First-principles data

Within r²SCAN, VRh (space group Cmmm, orthorhombic) is found to have a largest Rh–ligand distance in the first coordination shell of 2.905 Å.

RuRhCo$_6$ (space group Pmm2, orthorhombic) (+2% equibiaxial strain in (001)) was studied in PBEsol, where its largest Rh–ligand distance in the first coordination shell equals 2.601 Å and its out-of-plane strain ε$_⊥$ for the (001) orientation equals -1.408 %.